Computed values

Task: estimate the DFT-PBEsol result for Mn diffusion along the coincidence interface of Cu(111) with Ti-terminated TiN(111) (matched at 4:3 surface cells, rotated by 30°, TiN strained by -2.4% and -2.4%) (remark: the same calculation in r2SCAN missed its lab check; an idealized interface).
Answer: migration barrier of the pair of substitutional Mn and a vacancy on Cu sites (along [-101]) 0.68 eV and migration barrier of the pair of substitutional Mn and a vacancy on Cu sites (along [1-21]) 0.68 eV

Q: What does DFT-PBEsol give for Mn transport along the Σ9 (221) symmetric [1-10]-tilt grain boundary in face-centered cubic Cu (remark: the same calculation in r2SCAN missed its lab check)?
A: The migration barrier of the pair of substitutional Mn and a vacancy on Cu sites (along [1-10]) is 0.73 eV and the migration barrier of the pair of substitutional Mn and a vacancy on Cu sites (along [11-4]) is 0.77 eV.